DFT results

r2SCAN+D3(BJ)-ATM predicts that Ca2 Cl1 O3 Sc1 (No. 129) (at the lattice parameters of Sr2ScO3Cl) has a lowest zone-centre optic mode frequency (negative when imaginary) of -121.7 cm^-1, an average ε_∞ of 3.481, a long-wavelength refractive index n_∞ averaged over polarisation directions of 1.866 and a linear birefringence (e-ray index minus o-ray index) of -0.032.
SevenNet-l3i5 (machine-learned potential) predicts that C2 N1 Zr3 (No. 139) has a lowest zone-centre optic mode frequency (negative when imaginary) of 150.3 cm^-1.
r2SCAN gives SiGe4C (P3m1) a lowest zone-centre optic mode frequency (negative when imaginary) of 69.89 cm^-1.
r2SCAN predicts that ordered Ga0.8Al0.2As (No. 82) has a lowest zone-centre optic mode frequency (negative when imaginary) of 95.09 cm^-1.
r2SCAN gives Ba4SiGeTe4Se4 (Pm) a lowest zone-centre optic mode frequency (negative when imaginary) of -40.52 cm^-1, an average ε_∞ of 6.090 and a long-wavelength refractive index n_∞ averaged over polarisation directions of 2.468.
BEEF-vdW predicts that intermetallic TaRh (No. 123) has a lowest zone-centre optic mode frequency (negative when imaginary) of 134.0 cm^-1.
r2SCAN predicts that RbPbSbCl6 (P312) (at 0.5 GPa) has a lowest zone-centre optic mode frequency (negative when imaginary) of -40.56 cm^-1, an average ε_∞ of 3.195, a long-wavelength refractive index n_∞ averaged over polarisation directions of 1.788 and a linear birefringence (e-ray index minus o-ray index) of -0.170.
r2SCAN gives intermetallic Pt3Ni2Au (No. 123) (at a pressure of 10 GPa) (remark: doubtful) a lowest zone-centre optic mode frequency (negative when imaginary) of 63.43 cm^-1.
PET-OMAD-S (machine-learned potential) gives magnesium molybdenum oxide (MgMo2O4) (No. 227) (at a pressure of 6 GPa) a lowest zone-centre optic mode frequency (negative when imaginary) of -384.1 cm^-1.
r2SCAN predicts that intermetallic MoTa3 (No. 71) (at a pressure of 8 GPa) has a lowest zone-centre optic mode frequency (negative when imaginary) of 136.4 cm^-1.
HSE06 predicts that intermetallic CdAu2Al (No. 123) has a lowest zone-centre optic mode frequency (negative when imaginary) of 48.84 cm^-1.
PBEsol predicts that In2GaSb3 (Imm2) has a lowest zone-centre optic mode frequency (negative when imaginary) of 39.35 cm^-1, a Tr(κ_L)/3 at 300 K of 10.52 W/mK and an isotropic average of the lattice thermal conductivity tensor at 300 K in the absence of isotopic disorder of 10.58 W/mK.